Crystal	Case	Theory	Remark	Lower bound on the orders of magnitude by which uptake is faster on W(110) than on HfO2 at 150 °C	Lower bound on the orders of magnitude by which uptake is faster on W(110) than on HfO2 at 250 °C	Lower bound on the orders of magnitude by which uptake is faster on W(110) than on HfO2 at 350 °C	log10(uptake rate on W(110) / uptake rate on HfO2) at 150 °C, upper limit	log10(uptake rate on W(110) / uptake rate on HfO2) at 250 °C, upper limit	log10(uptake rate on W(110) / uptake rate on HfO2) at 350 °C, upper limit
clean W(110) vs. amorphous HfO2 with 6.7 OH/nm²	initial uptake of tetrakis(dimethylamido)hafnium after the inhibitor acetylacetone (enol) (100 Pa; a full layer wherever it stays), 10 Pa precursor partial pressure	transition-state theory on r²SCAN+rVV10 (no better than guessing on published processes)	this method missed its lab check on sticking probabilities; first steps on ideal surfaces, not a film's selectivity; one patch of a glass that a learned potential made; the limits are for a further step that takes 1 s or no time; this approach missed its lab check on selectivity; uptake on HfO2 may be too low; uptake on W(110) may be too high	-7.4	-6.0	-5.1	-0.6	2.2	3.7